Simulation summary

Compound	Symmetry	Case	Functional	Remark	⁹⁵Mo Fermi-contact hyperfine constant [MHz]	Molybdenum-95 axial hyperfine coupling b (A∥ = a + 2b) [MHz]
monoclinic ZrO2	P21/c	Mo on Zr's site, charge 0, spin 1, about C1 symmetry, nucleus: Mo with 7 O at 2.02 to 2.21 Å, part of the defect and with the most spin	PBEsol on HSE06 geometries	transition-metal guests' couplings missed their lab check; the orbital term is left out, and may be large	61.7	-9.11
α-gallium(III) nitride	-	point defect Mo_Ga, charge +1, spin 1, about C3v symmetry, nucleus: Mo with 4 N at 1.97 to 2.02 Å, part of the defect and with the most spin	r2SCAN on HSE06 geometries	transition-metal guests' couplings missed their lab check; the orbital term is left out, and may be large	60.2	-3.89